DFT results

W2Si3O12 (space group C2/c, monoclinic), window: 770 1250 by r2SCAN meta-GGA => wavenumber of the most intense Raman band in the 770–1250 cm⁻¹ region 888 cm⁻¹, Raman efficiency of the most intense line between 770 and 1250 cm⁻¹ 181.3 10⁻⁹ per cm and steradian, Raman efficiency summed over all non-longitudinal modes between 770 and 1250 cm⁻¹ 489.2 10⁻⁹ per cm and steradian, fraction of the full spectrum's integrated Raman intensity due to the strongest line from 770 to 1250 cm⁻¹ 22 %, maximum zone-center phonon frequency without the nonanalytic correction 1178 cm⁻¹